{"compound": "Hf4Ir3RhAs4", "space_group": "P-43m", "method": "DFT-r2SCAN", "shear modulus (Hill average) [GPa]": 64.50, "Young's modulus (Hill average) [GPa]": 172.2, "energy of mixing from HfRhAs and HfIrAs in the F-43m structure [meV/atom]": 0.548, "Poisson's ratio (Hill average)": 0.335, "longitudinal speed of sound in a polycrystal [km/s]": 4.552, "transverse speed of sound in a polycrystal [km/s]": 2.269}
{"compound": "orthorhombic Bi6Sb6O6AsS11", "space_group": "Cmm2, no. 35", "method": "TM", "remark": "doubtful", "largest spin moment on one atom [μB]": 0.033}
{"compound": "(100) orthorhombic MnFe3Co surface", "space_group": "Imm2, no. 44", "system": "4.8 Å slab", "method": "HISS", "remark": "doubtful: the cells may differ in a second way, such as a distortion that only some of them made, so their differences needn't come from the stated change", "net magnetic moment [μB per atom]": 3.0}
{"compound": "monoclinic HCrO2", "space_group": "Cc, no. 9", "method": "r2SCAN+rVV10", "calculated widest gap near the Fermi level [eV]": 2.626, "calculated gap between filled and empty levels [eV]": 2.626, "experimental value": "HCrO2 (phase not stated): optical gap 3.0 eV (n-type inner layer of passive film on Cr, pH 8.5 buffer, photocurrent spectroscopy)"}
{"compound": "rhombohedral Sc4Ir2Au", "space_group": "R-3m, no. 166", "system": "niobium dopant on a scandium site (11-fold site), 1 in every 16 substituted", "method": "DFT-r2SCAN", "density of states within about 0.4 eV of the Fermi level [states/eV per atom]": 0.513}
{"compound": "tetragonal TiFe2Al", "space_group": "P4/mmm, no. 123", "system": "neutral iron vacancy, 32-site supercell", "method": "DFT-r2SCAN", "remark": "doubtful", "mean outward shift of the defect site's first shell of neighbours [Å]": -0.035, "largest shift of a host atom [Å]": 0.075}
{"compound": "(110) tetragonal Sr2MgAu surface", "space_group": "P4/mmm, no. 123", "system": "8.1 Å slab", "method": "r2SCAN+SOC", "work function [eV]": 2.5}
{"compound": "rhombohedral Cd2AlBiO6", "space_group": "R3, no. 146", "system": "silver dopant on a cadmium site (site 2 of 2), 1 in every 8 substituted", "method": "DFT-r2SCAN", "substitution energy [eV]": 3.3}
{"compound": "monoclinic Y2ZnSi", "space_group": "C2/m, no. 12", "method": "vdW-DF3-opt1", "volume [Å³ per atom]": 21}
{"compound": "tetragonal Sr2PdGa10", "space_group": "I4/mmm, no. 139", "method": "DFT-r2SCAN", "density of states within about 0.4 eV of the Fermi level [states/eV per atom]": 0.262}
{"compound": "CoPt", "system": "(001)-oriented film, ca. 7 Å thick, outermost platinum exchanged for rhodium", "method": "optPBE-vdW", "spin polarisation near the Fermi level [%]": -34.12, "largest spin moment on one atom [μB]": 1.851}
{"compound": "(11-20) rhombohedral Au2AgZn surface", "space_group": "R-3m, no. 166", "system": "13.1 Å slab", "method": "HISS", "density of states within about 0.2 eV of the Fermi level [states/eV per atom]": 0.220}
{"compound": "(10-10) hexagonal AuRhO2 surface", "space_group": "P6_3/mmc, no. 194", "system": "10.6 Å slab", "method": "DFT-r2SCAN", "calculated band gap [eV]": 0.2}
{"compound": "monoclinic Ga2AlPAs2", "space_group": "C2, no. 5", "system": "germanium dopant on a gallium site (next to 3 As and 1 P), 1 in every 12 substituted", "method": "optB86b-vdW", "remark": "doubtful: it includes the strain energy of another functional's geometry", "substitution energy [eV]": 1.3}
{"compound": "orthorhombic Bi2Se2Te", "space_group": "Immm, no. 71", "method": "PET-OMat-S+D3(BJ) (machine-learned potential)", "remark": "doubtful: it relaxed to a cell whose proportions differ from the given one's by over 8%", "formation energy [eV per atom]": -0.2, "experimental value": "Bi2Se2Te (R-3m): formation enthalpy -128 kJ/mol"}
{"compound": "(110) tetragonal PdCd surface", "space_group": "P4/mmm, no. 123", "system": "8.5 Å slab", "method": "mBEEF", "calculated band gap [eV]": 0.0}
{"compound": "tetragonal MnCu4ZnAl2", "space_group": "P4/mmm, no. 123", "system": "neutral copper vacancy, 32-site supercell", "method": "DFT-PBEsol", "mean outward shift of the defect site's first shell of neighbours [Å]": -0.024, "largest shift of a host atom [Å]": 0.095}
{"compound": "rhombohedral MgHf2C", "space_group": "R-3m, no. 166", "system": "silicon dopant on a carbon site, 1 in every 13 substituted", "method": "DFT-PBEsol", "density of states within about 0.4 eV of the Fermi level [states/eV per atom]": 0.475}
{"compound": "Ti2FeIn", "system": "(110)-oriented film, ~8 Å thick, indexed on the ordered crystal's axes, outermost In replaced by Al", "method": "DFT-PBEsol", "work function [eV]": 4.4}
{"compound": "Sc2ZrZn", "system": "(110) film, about 9 Å thick (on the ordered crystal's own axes), with Y for the outermost Sc", "method": "DFT-HSE06", "calculated band gap [eV]": 0.0}
{"compound": "(11-20) hexagonal SrZnOTe surface", "space_group": "P6_3mc, no. 186", "system": "4.2 Å slab", "method": "DFT-HSE06", "surface energy [J/m²]": 0.4}
{"compound": "orthorhombic K3RbGe2I8", "space_group": "Amm2, no. 38", "method": "GW (G₀W₀@r2SCAN)", "calculated band gap [eV]": 1.7}
{"compound": "(10-10) trigonal Pb3Sn3S2Se4 surface", "space_group": "P-3m1, no. 164", "system": "7.3 Å slab", "method": "HISS", "electron affinity [eV]": 4.1}
{"compound": "rock-salt aluminium nitride", "system": "molybdenum dopant on an aluminum site, 1 in every 27 substituted", "method": "DFT (LDA)", "remark": "doubtful: it includes the strain energy of another functional's geometry", "substitution energy [eV]": 4.7}